Within r2SCAN, NiPd2Zn (3 0 1) (space group No. 225) is found to have a specific surface energy of 1.7 J/m^2. spinel CuRh2Se4 (1 0 0) was studied in r2SCAN, where its specific surface energy equals 0.7 J/m^2. MgZn3O4 (1 0 0) (space group No. 139) was studied in r2SCAN, where its specific surface energy equals 0.9 J/m^2. Cs3AuSn4 (1 0 0) (space group No. 115) was studied in r2SCAN (remark: may be polar), where its specific surface energy equals 0.3 J/m^2. Within r2SCAN+U, CuNi2O3 (1 0 -1) (space group No. 12) is found to have a specific surface energy of 0.9 J/m^2. The (11-26) surface of Sb2Te2S (space group R-3m) was studied in r2SCAN+rVV10 (remark: perhaps lowered by a distortion), where its specific surface energy equals 0.4 J/m^2. The (0 1 0) face of Ag2S (silver sulfide) (space group No. 63) was studied in r2SCAN, where its specific surface energy equals 0.3 J/m^2. Ba2SbI (0001) (space group No. 166) was studied in r2SCAN (remark: may be polar), where its specific surface energy equals 0.6 J/m^2. Within r2SCAN, the (10-11) surface of FeCoSi (space group P-62m) is found to have a specific surface energy of 2.3 J/m^2. The (11-20) surface of Hf2ZrTaFe8 (space group P3m1) was studied in r2SCAN, where its specific surface energy equals 2.7 J/m^2. The (0 0 1) face of Ge3N4 (germanium nitride) (space group No. 11) was studied in r2SCAN, where its specific surface energy equals 0.3 J/m^2. Within r2SCAN, Zr5Ga2Sb2 (1 0 0) (space group No. 64) is found to have a specific surface energy of 0.9 J/m^2. Mn5B3 (1 0 2) (space group No. 140) was studied in r2SCAN, where its specific surface energy equals 2.4 J/m^2. Within r2SCAN, Sc2MnNi2Ga (01-13) (space group No. 164) is found to have a specific surface energy of 1.8 J/m^2. The (102) surface of Ba2Sb (space group I4/mmm) was studied in r2SCAN+rVV10, where its specific surface energy equals 0.5 J/m^2. Within r2SCAN, Ni2Pd3 (1 0 7) (space group No. 139) is found to have a specific surface energy of 1.8 J/m^2. Within r2SCAN, Li5Nb6O18 (0 1 2) (space group No. 1) (remark: may be polar) is found to have a specific surface energy of 0.8 J/m^2. Sr3Tc4O12 (1 0 0) (space group No. 229) was studied in r2SCAN, where its specific surface energy equals 1.2 J/m^2. Li3GeS2 (1 0 1) (space group No. 10) was studied in r2SCAN, where its specific surface energy equals 0.5 J/m^2. Within PBEsol, Co2Rh (1 0 2) (space group No. 62) is found to have a specific surface energy of 2.5 J/m^2. Within r2SCAN, the (2 1 0) face of westerveldite (iron arsenide) is found to have a specific surface energy of 1.1 J/m^2. SrFe5P3 (0 2 1) (space group No. 63) was studied in r2SCAN, where its specific surface energy equals 1.4 J/m^2. Hg3BeSe4 (1 0 1) (space group No. 121) was studied in r2SCAN+rVV10, where its specific surface energy equals 0.4 J/m^2. SrNdCrRuO6 (1 0 0) (space group No. 4) was studied in r2SCAN, where its specific surface energy equals 1.4 J/m^2. Within r2SCAN+rVV10, MnGeSb2 (3 1 2) (space group No. 122) (remark: may be polar) is found to have a specific surface energy of 0.7 J/m^2. W2Be2C3 (0001) (space group No. 194) was studied in r2SCAN, where its specific surface energy equals 1.4 J/m^2. Within r2SCAN, Sc3PtC4 (1 1 4) (space group No. 71) is found to have a specific surface energy of 1.7 J/m^2. Within r2SCAN+rVV10, cubic cesium antimonide (1 1 0) is found to have a specific surface energy of 0.3 J/m^2. Within r2SCAN, Tc3Mn4Os (0 0 1) (space group No. 6) is found to have a specific surface energy of 2.2 J/m^2. NbV2Ga (1 0 0) (space group No. 131) was studied in r2SCAN, where its specific surface energy equals 2.2 J/m^2. Within r2SCAN, WFe (10-12) (space group No. 194) is found to have a specific surface energy of 3.0 J/m^2. La2Re3O9 (10-12) (space group No. 165) was studied in r2SCAN (remark: may be polar), where its specific surface energy equals 1.5 J/m^2.